Calculated properties

We ran HSE on Li2GeWO6 (P4/m) and found that its calculated band gap is 2.94 eV.
When ordered Ge₁.₅Si₁.₅N₄ (R3, #146) is calculated with GGA-PBEsol, the calculated band gap is 2.94 eV.
When HfGeSi₄N₈ (Pm, #6) is calculated with optB86b-vdW, the calculated band gap is 2.91 eV.
We ran HSE03 on BaSr2Sn3O6 (C2) (-3.6% biaxial strain in the (001) plane, other dimensions held) and found that its calculated band gap is 0.35 eV.
When InGaAlP₃ (P3m1, #156) is calculated with HSEsol, the calculated band gap is 1.90 eV.
We ran HSE06@PBE on HfZrSi2O8 (Amm2) and found that its calculated band gap is 4.57 eV.
When TaNb4C5 (C2/m) (-1.5% uniaxial strain along [010]) is calculated with GGA-PBEsol, the calculated band gap is 0.00 eV.
When rock-salt SnTe (Fm-3m) is calculated with vdW-DF-cx (remark: doubtful: so small a gap may close between the k-points), the calculated band gap is 0.07 eV. Experimentally, it has a band gap of 0.3 eV (rock-salt, 0 K, direct).